Computed values

WZr3N6 (space group Cmc21) by r2SCAN -> density 7.20 g/cm³, cohesive energy 6.80 eV/atom
InZn2Sb5 (space group Cm), face: (2 0 -1) by RPBE (remark: on (20−1)) -> potential of zero charge in RPBE -0.85 V, double layer's capacitance in RPBE 15.2 μF/cm²
Bi3SbTe6 (space group Cm) by r2SCAN+D4 -> volume 34.9 Å³ per atom
orthorhombic lead chloride by r2SCAN+rVV10 -> magnetic moment 0.00 μB per atom
Tc3Sc2Si4 (space group P21/c), (21-1) facet by r2SCAN -> work function 4.24 eV
GeSi3 (space group P-4m2) by r2SCAN -> density 3.14 g/cm³, energy above competing phases 8 meV/atom, cohesive energy 4.46 eV/atom
La2O2Te (space group I4/mmm) by r2SCAN+D4 -> magnetic moment 0.00 μB per atom
Al3Ag2Y3 (space group Cmcm) by r2SCAN -> volume 22.4 Å³ per atom